When SnCe$_{3}$La$_{3}$Mg in P-4m2, no. 115 is calculated with PET-OMat-S (machine-learned potential) (remark: doubtful: the cell and its end members may not have kept one structure), the energy of mixing from MgLa6Sn and MgCe6Sn in the P4/mmm structure is 45.49 meV/atom.